First-principles data

Task: estimate the r2SCAN+rVV10 result for barium (110) in contact with magnesium silicon nitride (100) (remark: this method failed its lab check).
Answer: ideal work of separation (W$_{sep}$) 1.65 J m-2, work of adhesion (capped at twice the metal surface energy) 0.80 J m-2 and angle of contact 0 °

Q: What does r2SCAN with HSE06 band edges give for a nitinol contact to beryllium telluride (001) (remark: this method failed its lab check)?
A: The n-type barrier height is 1.47 eV and the p-type barrier height is 0.94 eV.

Q: What does r2SCAN+rVV10 with HSE06 band edges give for tetragonal copper gallium diselenide (110) on tetragonal AlGaAs$_{2}$ (112) [zincblende (110)], fit 2 (remark: not checked against measurements)?
A: The ΔE$_{v}$ (CuGaSe$_{2}$ relative to AlGaAs$_{2}$) is -0.08 eV and the ΔE$_{c}$ (CuGaSe$_{2}$ relative to AlGaAs$_{2}$) is -0.46 eV.

Task: estimate the r2SCAN+rVV10 result for Pm-3m LaB6(111) on P63mc ZnO(11-20).
Answer: minimum atom–atom distance between film and substrate 1.52 angstrom and dipole potential step across the interface -0.62 eV

Task: estimate the r2SCAN+rVV10 result for an orthorhombic AuSn$_{4}$ (010)/hexagonal niobium nitride (10-10) stack.
Answer: separation work 1.05 J m-2, minimum atom–atom distance between film and substrate 2.26 angstrom and work function difference (AuSn$_{4}$ minus NbN) -1.22 eV

Q: What does r2SCAN+rVV10 give for a rhombohedral zirconium dichloride (0001)/cubic cadmium selenide (110) stack?
A: The separation work is 0.19 J m-2, the minimum atom–atom distance between film and substrate is 3.50 angstrom and the dipole potential step across the interface is -0.25 eV.

Q: What does r2SCAN+rVV10 with dielectric-dependent hybrid r2SCAN band edges give for cubic beryllium telluride (110) on tetragonal zinc silicon arsenide (110), fit 3 (remark: this method missed its lab check)?
A: The ΔE$_{v}$ (BeTe relative to ZnSiAs$_{2}$) is -0.24 eV and the ΔE$_{c}$ (BeTe relative to ZnSiAs$_{2}$) is 0.71 eV.

Q: What does r2SCAN+rVV10 with HSE06 band edges give for tetragonal bismuth oxyfluoride (001) on cubic copper(I) bromide (100)?
A: The ΔE$_{v}$ (BiOF relative to CuBr) is -2.05 eV.

Task: estimate the r2SCAN+rVV10 with HSE06 band edges result for Pm-3m NiAl(110) on P63/m PrBr3(10-10) (remark: this method failed a lab check: a barrier's change between two metals on one substrate; 4f levels left out).
Answer: n-type barrier height 1.00 eV and p-type barrier height 3.31 eV

Q: What does r2SCAN give for a Rh$_{2}$Ge contact to aluminum nitride (000-1)?
A: The interface energy per unit area is 2.15 J m-2.

Q: What does r2SCAN+rVV10 give for a hexagonal manganese antimonide (10-10)/hexagonal Hf$_{5}$Ge$_{3}$ (10-10) stack?
A: The separation work is 2.49 J m-2, the minimum atom–atom distance between film and substrate is 2.76 angstrom and the work function difference (MnSb minus Hf$_{5}$Ge$_{3}$) is 1.04 eV.

Q: What does r2SCAN with HSE06 band edges give for a lanthanum monosilicide contact to c-BN (110) (remark: this method failed its lab check)?
A: The n-type barrier height is 2.09 eV and the p-type barrier height is 3.69 eV.